Calculated properties

transition-state theory on ωB97M-V//r2SCAN+rVV10 run on hydroxylated (0001) face of hexagonal La2O3 at an areal OH density of 10.0 nm⁻², aniline adsorbed, supercell area 1.20 nm², p_gas = 10 Pa (remark: not checked against measurements; includes a rearrangement of the surface; the slab has a lower form; the surface has many forms, and lower ones may exist) finished: lg θeq for molecular adsorption at 250 °C, with no reactions considered = -3.3
PBE0-D3(BJ)//ωB97X-D3(BJ) run on gaseous BCl3(PMe3), name: trichloro(trimethylphosphine)boron (remark: not checked against measurements; the ion is at best metastable) finished: vertical detachment energy of the anion (weakly bound fragments) = 2.02 eV